Simulation summary

orthorhombic Hf0.5Zr0.5O2(100) on amorphous SiO2, Hf atom (bonded to 6 O at 1.94 to 2.56 Å; 2.5 Å from the defect's centre; 1.3 Å into the orthorhombic Hf0.5Zr0.5O2 from the interface) at an O vacancy (charge 0; 3.0 Å into the orthorhombic Hf0.5Zr0.5O2 from the interface) in a stack by HSE06 (remark: one small model of the interface; the alloy is an ordered stand-in) -> IAO-derived net atomic charge q(Hf) in the ground state 1.41 e
monoclinic HfO2(001) film on an amorphous SiO2 substrate, Hf atom (bonded to 4 O at 1.94 to 2.23 Å and 1 Hf at 3.23 Å; 1.7 Å from the defect's centre; 1.0 Å into the monoclinic HfO2 from the interface) at an O vacancy (charge 0; 0.8 Å into the monoclinic HfO2 from the interface) in a stack by HSE06 (remark: one small model of the interface) -> IAO-derived net atomic charge q(Hf) in the ground state 1.20 e
amorphous HfO2 on monolayer MoS2, Hf atom (bonded to 5 O at 2.03 to 2.27 Å and 1 S at 2.48 Å; 2.0 Å from the defect's centre; 2.2 Å into the amorphous HfO2 from the interface) at an O vacancy (charge 0; 1.1 Å into the amorphous HfO2 from the interface) in a stack by HSE06 on HSE06+D3(BJ) geometries (remark: one small model of the interface; includes a wider rearrangement of the stack; atoms move off their sites) -> IAO-derived net atomic charge q(Hf) in the ground state 1.47 e
amorphous HfO2 on amorphous In3GaZn2O8, Hf atom (bonded to 6 O at 2.05 to 2.14 Å; 2.3 Å from the defect's centre; 1.2 Å into the amorphous HfO2 from the interface) at an O vacancy (charge +2; 0.7 Å into the amorphous In3GaZn2O8 from the interface) in a stack by HSE06 (remark: one small model of the interface) -> IAO-derived net atomic charge q(Hf) in the ground state 1.52 e